DFT results

N on O's site with added H near the interface of amorphous SiO2 on amorphous InGaZnO4 (model 2), 1.5 Å into the amorphous InGaZnO4 from interface 1
functional: HISS
remark: one site in one model; a metastable level in HSE06; the passivant doesn't stay bonded at the defect; a nearby site is lower; a lower state of another sort isn't counted; includes a wider rearrangement of the stack; an unsure charge correction; its depth differs with its charge; the same calculation in HSE06 missed its lab check
thermodynamic charge-state transition energy (+4/+3) measured from the valence band top of amorphous InGaZnO4: 1.95 eV

O vacancy with added H near the amorphous Al2O3/amorphous InGaZnO4 interface, in the amorphous Al2O3, 0.4 Å away from interface 2
functional: HSE06
remark: one site in one model; a metastable level; the passivant doesn't stay bonded at the defect; includes a wider rearrangement of the stack; this method missed its lab check
thermodynamic charge-state transition energy (+2/+1) measured from the valence band top of amorphous InGaZnO4: 2.18 eV

vacant O site near the boundary between non-crystalline HfO2 and non-crystalline InGaZnO4, distance to interface 1 = 6.3 Å, in a-InGaZnO4, nearest neighbors 2 × Ga, 1 × In
functional: TASK
remark: one site in one model; a metastable level in HSE06; the glass itself may hold the carrier; includes a wider rearrangement of the stack; not converged with the cell's size; the same calculation in HSE06 missed its lab check
thermodynamic charge-state transition energy (+1/0) measured from the valence band top of amorphous InGaZnO4: 0.93 eV